First-principles data

We ran rev-vdW-DF2 on the reaction Al(N(CH3)2)2(EtCp)* → Al(N(CH3)2)2* + (EtCp)* on Al/Co-terminated CoAl(110) (remark: this method puts whole depositions too far uphill) and found that its ΔE_r (each adsorbed species calculated separately) is -0.18 eV.

We ran r²SCAN+rVV10//rev-vdW-DF2 on the reaction cyclo[CH(SiH3)CHCHCHCH]* → (Cp)* + SiH3* on Si-terminated CoSi2(111) (remark: not checked against measurements) and found that its ΔE_r (each adsorbed species calculated separately) is -0.93 eV.

We ran r²SCAN on r²SCAN+rVV10 geometries on the reaction Si-N + HF → Si-F + H-N of one molecule with one Si-N bond in vitreous Hf2Si2O5N2 (single bond of length 1.69 Å chosen for a low saddle-point energy, nearest neighbours 3 O and 1 N for the attacked Si, 1 Si and 3 Hf for the leaving N, angles to the bond at the latter 95°, 97° and 138°) (remark: the same calculation in r2SCAN+rVV10 missed its lab check on reaction energies; a learned potential made the glass; other bonds change too; the search is unsure in glasses with a metal; the molecule falls apart with no barrier; the attacked bond doesn't fully break) and found that its energy of the product minus that of the free molecule plus the empty glass is -0.90 eV.

When the dissociation of BOC(CH3)(CHC(CH3)(O))* into acac* and B* on Rh(111) (acac: acetylacetonate) is calculated with RPBE//rev-vdW-DF2 (remark: not checked against measurements), the ΔE_r (each adsorbed species calculated separately) is 1.04 eV.

When N2H4(ads) → 2 NH2(ads) on HfN(100) with Hf/N termination is calculated with RPBE//rev-vdW-DF2 (remark: not checked against measurements; the program warned about an electronic state), the ΔE_r (each adsorbed species calculated separately) is -2.78 eV.

We ran RPBE//rev-vdW-DF2 on SiBrI3_ads → SiBrI2_ads + I_ads on silicon-terminated Mo3Si(110) (remark: not checked against measurements) and found that its ΔE_r (each adsorbed species calculated separately) is -0.65 eV.

When the reaction Si-CH3 + H2 → Si-H + CH4 of one molecule with one Si-CH3 bond in organosilicate glass (SiCOH) with CH3/Si = 1/3 (Si30C10O55H30 model) (minimum encountered when sampling such bonds) is calculated with rev-vdW-DF2 on r²SCAN+rVV10 geometries (remark: the same calculation in r2SCAN+rVV10 missed its lab check on reaction energies; the glass is a bond-switching model), the overall reaction energy from the separated molecule and glass to the reacted glass and gaseous by-product (negative if exothermic) is -0.16 eV.

We ran rev-vdW-DF2//r²SCAN+rVV10 on the reaction [C6H17N2Si]* + HfCl4 → Cl* + [C6H17N2Si]HfCl3* at a full inhibitor layer of bis(dimethylamino)dimethylsilane (bound by SiMe2(NMe2)2 → SiC6H17N2* + ½ H2; 1.9 per nm²) on Ru(0001) (clean surface) (slab cell with a surface area of 1.57 nm²) (remark: not checked against measurements) and found that its reaction energy with the products still adsorbed, referenced to the separated reactants is -0.60 eV.

We ran r²SCAN+rVV10 on the reaction [S]* + HfCpCl3 → Cl* + [S]Hf(C5H5)Cl2* (HfCpCl3 = trichloro(cyclopentadienyl)hafnium) at a full inhibitor layer of butanethiol (bound by BuSH → C4H9* + S* + ½ H2; 2.7 per nm²) on W(110) (clean surface) (slab cell with a surface area of 1.48 nm²) (remark: not checked against measurements; the separated products may be too high) and found that its reaction energy from the separated reactants to the separated products is 3.92 eV.

We ran r²SCAN+rVV10//rev-vdW-DF2 on the reaction OH* → H* + O* on Mo/N-terminated β-Mo2N(001) (remark: not checked against measurements) and found that its ΔE_r (each adsorbed species calculated separately) is -0.30 eV.

When the etch step (*Si)SiCl3 + HCl(g) → *SiH + SiCl4(g) (HCl breaking the last Si-Si back bond; once the site has reacted with 2 Cl2) on Si0.5Ge0.5(100)-(2×1) surface, each dimer atom capped by one Cl (A = 1.22 nm² per surface cell) is calculated with rev-vdW-DF2//r²SCAN+rVV10 (remark: not checked against measurements; includes the strain of a crowded layer; one random arrangement of the alloy; other bonds change too), the reaction energy from the separated reactants to the separated products is -2.56 eV, the final-state energy before desorption, relative to the separated reactants is -2.84 eV and the energy change on desorption of the gaseous product is 0.28 eV.

When *CH3CH2OH + *Cl → *CH3CH2O + *HCl on Mo(110) is calculated with rev-vdW-DF2 (remark: not checked against measurements), the ΔE_r (each adsorbed species calculated separately) is 0.88 eV.

When the reaction Al(N(CH3)2)(C2H5)* → Al(N(CH3)2)* + C2H5* on Al-terminated γ-TiAl(110) is calculated with rev-vdW-DF2 (remark: this method puts whole depositions too far uphill), the ΔE_r (each adsorbed species calculated separately) is 0.81 eV.

When the reaction Ir(C2H4)2(Cp)* + O* → Ir(C2H4)2* + cyclo[CH(O)CHCHCHCH]* on Ir(111) is calculated with optB88-vdW//rev-vdW-DF2 (remark: this method puts whole depositions too far uphill), the ΔE_r (each adsorbed species calculated separately) is -2.18 eV.

When the SiH3SiH* → SiH3* + SiH* reaction on silicon-terminated PtSi(011) (axes b < a < c) is calculated with optB88-vdW//rev-vdW-DF2 (remark: not checked against measurements), the ΔE_r (each adsorbed species calculated separately) is -0.45 eV.

We ran optB88-vdW//rev-vdW-DF2 on HCHO* -> CH2* + O* on δ-Ni2Si(100) with Ni termination, in the b < a < c setting (remark: not checked against measurements) and found that its ΔE_r (each adsorbed species calculated separately) is -0.52 eV.

We ran optB88-vdW//r²SCAN+rVV10 on the reaction Mo(CO)6 → Mo(CO)5* + CO at a full inhibitor layer of butyltrihydroxysilane (bound by Si(nBu)(OH)3 + H* → SiC4H11O2* + H2O; 2.8 per nm²) on amorphous SiO2 surface bearing 4.1 OH groups per nm² (slab cell with a surface area of 1.45 nm²) (remark: not checked against measurements; one patch of a glass that a learned potential made; the slab has a lower form) and found that its reaction energy with the products still adsorbed, referenced to the separated reactants is 0.96 eV and its reaction energy from the separated reactants to the separated products is 1.41 eV.

We ran optB88-vdW//rev-vdW-DF2 on the surface reaction hfac(ads) + HCOOH(ads) → Hhfac(ads) + HCOO(ads) on Cu(111) (Hhfac: hexafluoroacetylacetone (enol), hfac: hexafluoroacetylacetonate) (remark: not checked against measurements) and found that its ΔE_r (each adsorbed species calculated separately) is -0.28 eV.

We ran r²SCAN on r²SCAN+rVV10 geometries on the reaction Si-N + H2S → Si-SH + H-N of one molecule with one Si-N bond in amorphous hydrogenated silicon carbonitride (a-SiCN:H) containing 39 at.% hydrogen (Si36N22C28H54 model) (at a single typical bond 1.81 Å long, where the attacked Si has 1 Si–H, 1 Si–N and 2 Si–C bonds and the leaving N has 3 N–Si bonds, the reacting one at 109° and 123° to the others) (remark: the same calculation in r2SCAN+rVV10 missed its lab check on reaction energies; the glass is a bond-switching model; includes a lasting rearrangement of the glass) and found that its energy of the product minus that of the free molecule plus the empty glass is 0.52 eV.

When the reaction PCl3 → PCl2* + Cl* on Ge(100)-(2×1) with two H per dimer, one on each dimer atom (slab cell with a surface area of 1.28 nm²) is calculated with HSE06-D3(BJ)//r²SCAN+rVV10 (remark: not checked against measurements; other bonds change too), the reaction energy with the products still adsorbed, referenced to the separated reactants is 0.03 eV.

When the reaction ScCp2Cl* + H* → ScCp2* + HCl* on Al/Sc-terminated Al3Sc(111) is calculated with optB88-vdW//rev-vdW-DF2 (remark: this method puts whole depositions too far uphill), the ΔE_r (each adsorbed species calculated separately) is 1.98 eV.

When the etch step *TiCl + *Cl → TiCl2(g) (the Ti is an adatom, and takes Cl from the terrace) on Ti(0001) with 0.8 Cl/nm² on the terrace (A = 1.19 nm² per surface cell) is calculated with RPBE//r²SCAN+rVV10 (remark: not checked against measurements; its electronic state is in doubt; r2SCAN+rVV10's magnetism here may be an artefact; the open-shell product is less sure), the net reaction energy after product desorption is 3.58 eV, the energy change on desorption of the gaseous product is 3.38 eV and the energy cost of releasing the gaseous product from its lowest adsorbed form found is 3.66 eV.

We ran PBE0-D3(BJ) on r²SCAN+rVV10 geometries on the reaction Ti-O + H2O → Ti-OH + H-O of one molecule with one Ti-O bond in vitreous TiO2 (scission of a representative 1.92 Å bond, with 6 O around the attacked titanium and 3 Ti around the leaving oxygen, whose other bonds lie 97° and 155° from it) (remark: the same calculation in r2SCAN+rVV10 missed its lab check on reaction energies; a learned potential made the glass; other bonds change too; the search is unsure in glasses with a metal; the attacked bond doesn't fully break) and found that its energy of the product minus that of the free molecule plus the empty glass is 0.42 eV.

We ran r²SCAN+rVV10 on the reaction HfCl4 → HfCl3* + Cl* at a full inhibitor layer of ethanol (bound by EtOH + OH* → C2H5O* + H2O; 5.6 per nm²), less one molecule per cell, on Cu2O(100) with 5.6 bridging OH per nm² (a model of copper's native oxide) (1.43 nm² cell) (remark: not checked against measurements; a product has no bond to the surface, and might desorb) and found that its reaction energy with the products still adsorbed, referenced to the separated reactants is -1.60 eV.

When the reaction OH* + CF3COOH → O2CCF3* + H2O (surface group's replacement) on hydroxylated monoclinic ZrO2(-111) with 4.5×10¹⁴ cm⁻² bridging OH groups (lateral cell area of 1.33 nm²) is calculated with HSE06-D3(BJ)//r²SCAN+rVV10 (remark: not checked against measurements; the product isn't quite the equation's), the reaction energy from separated reactants to separated products is -1.04 eV, the product-complex energy relative to the separated reactants (products adsorbed, not yet desorbed) is -1.97 eV and the ΔE_des of the gaseous product is 0.93 eV.

When H2* + I* → HI* + H* on Al3Ti (110), Al-terminated surface is calculated with r²SCAN+rVV10//rev-vdW-DF2 (remark: not checked against measurements), the ΔE_r (each adsorbed species calculated separately) is 1.24 eV.

We ran RPBE//rev-vdW-DF2 on the reaction SiF3N(CH3)2* → SiF2N(CH3)2* + F* on Si-terminated MnP-type RhSi(011) (axes b < a < c) (remark: not checked against measurements) and found that its ΔE_r (each adsorbed species calculated separately) is -1.23 eV.

When the reaction Ge2H5* → GeH* + GeH4(g) (elimination from an adsorbed fragment; the group's GeH3 leaves with one of its own H atoms) at the two atoms of one dimer (Si-Ge2H5 and Si-H) on otherwise H-terminated Si(001)-(2×1) (lateral cell area of 2.36 nm²) is calculated with r²SCAN+rVV10 (remark: not checked against measurements), the energy of reaction to the separated products is 1.69 eV, the reaction energy to the adsorbed products, before desorption is 1.46 eV and the ΔE_des of the gaseous product is 0.23 eV.

When decomposition of surface-bound SiHI to SiI* and H* on Ru/Si-terminated CsCl-type RuSi (110) is calculated with optB88-vdW//rev-vdW-DF2 (remark: not checked against measurements), the ΔE_r (each adsorbed species calculated separately) is 0.08 eV.

When the reaction Si-H + HBr → Si-Br + H2 of one molecule with one Si-H bond in Si44N62H26 model of a-SiN:H with 20% hydrogen content (minimum encountered when sampling such bonds) is calculated with r²SCAN on r²SCAN+rVV10 geometries (remark: the same calculation in r2SCAN+rVV10 missed its lab check on reaction energies; the glass is a bond-switching model), the overall reaction energy from the separated molecule and glass to the reacted glass and gaseous by-product (negative if exothermic) is -0.95 eV.

When C2H5* → CH3* + CH2* on Al-terminated θ-CuAl2(001) is calculated with r²SCAN+rVV10//rev-vdW-DF2 (remark: not checked against measurements), the ΔE_r (each adsorbed species calculated separately) is -0.60 eV.

We ran r²SCAN+rVV10 on the reaction B-N + H2 → B-H + H-N of one molecule with one B-N bond in amorphous sp²-bonded BN (at one 1.45 Å bond picked as typical, with the attacked B bonded to 3 N, and the leaving N to 3 B at angles of 116° and 130° to the bond) (remark: this method missed its lab check on reaction energies; the glass is a bond-switching model; the attacked bond doesn't fully break) and found that its energy of the product minus that of the free molecule plus the empty glass is 0.12 eV.